{"compound": "trigonal YNaOS", "space_group": "P3m1", "method": "DFT-PBEsol", "atomic volume [Å³/atom]": 24.9}
{"compound": "tetragonal germanium(001) surface", "space_group": "P43212", "system": "8.8 Å thick hydrogen-passivated film", "method": "DFT-PBE", "calculated direct gap E_g,dir [eV]": 1.514}
{"compound": "fcc platinum", "system": "substitutional Zn dopant, 1-in-27 replacement", "method": "DFT-PBEsol", "substitution energy E_sub [eV]": -1.43}
{"compound": "vacancy-ordered double perovskite cesium hexachloromolybdate(IV)", "space_group": "Fm-3m", "system": "neutral vacant Mo site, 36-atom supercell", "method": "DFT-PBE", "density of states N(E) averaged over approximately E_F ± 0.4 eV [states/eV per atom]": 0.763, "spin polarization P close to the Fermi level [%]": 48.58, "net spin magnetization integrated over the cell [μB]": 2.006, "maximum site-projected spin moment [μB]": 0.602}
{"compound": "rhombohedral BiSbSeTe2", "space_group": "R3m", "method": "PET-MAD-S 1.6+D3(BJ) (machine-learned potential)", "second-order elastic constant C44 [GPa]": 20.79, "isotropic Poisson ratio (VRH)": 0.253}
{"compound": "half-Heusler lithium zinc arsenide", "method": "DFT-HSE06", "calculated VBM–CBM gap [eV]": 1.45, "measured": "band gap 1.51 eV"}
{"compound": "tetragonal Ca2Ni6P5", "space_group": "I4/mmm", "system": "As substitutional on P (site 1 of 3), 10% As substitution", "method": "revTPSS", "density of states N(E) averaged over approximately E_F ± 0.4 eV [states/eV per atom]": 0.552}
{"compound": "orthorhombic Sc2AlN3", "space_group": "Immm", "method": "DFT-HSE06", "calculated VBM–CBM gap [eV]": 1.56}
{"compound": "rhombohedral bismuth telluride", "space_group": "R-3m", "method": "HSEsol", "calculated direct gap E_g,dir [eV]": 0.548, "measured": "smallest direct gap 0.18 eV"}
{"compound": "SnGeO4", "space_group": "P21/c", "system": "(010) surface, 4.7 Å film", "method": "DFT-PBE", "surface formation energy [J/m2]": 0.86}
{"compound": "trigonal InGaSe2", "space_group": "P-3m1", "system": "isolated sheet, 3L", "method": "PBEsol+D3(BJ)", "remark": "doubtful", "electron affinity [eV]": 4.78}
{"compound": "CsCl-type AuMg(110) surface", "system": "9.2 Å thin film", "method": "DFT-PBEsol", "mean nearest-neighbour distance [Å]": 2.776, "extent of the slab's atomic coordinates along the surface normal [Å]": 6.954, "minimum atomic pair distance r_min [Å]": 2.742}
{"compound": "trigonal In2AlAs3(11-20) surface", "space_group": "P3m1", "system": "4.3 Å thin film", "method": "PBE+D3(BJ)", "ionization energy [eV]": 5.19}
{"compound": "rhombohedral Sb2SSeTe", "space_group": "R3m", "system": "neutral Te-on-S antisite defect, 35-atom supercell", "method": "PBE+D3(BJ)", "mean radial displacement of the defect's first coordination shell (positive outward) [Å]": 0.097, "maximum change in position of a host atom [Å]": 0.109}
{"compound": "trigonal WMoSSe3", "space_group": "P3m1", "system": "neutral S-on-W antisite defect, 24-atom cell, chemical potentials of the pure elements", "method": "PBE+D3(BJ)", "defect formation energy [eV]": 5.50}
{"compound": "rhombohedral Sc3Al2GaN6", "space_group": "R3", "system": "neutral vacant N site (site 2 of 4), 24-atom cell, chemical potentials of the pure elements", "method": "r2SCAN+D3(BJ)", "remark": "doubtful: it includes the strain energy of another functional's geometry", "defect formation energy [eV]": 4.75}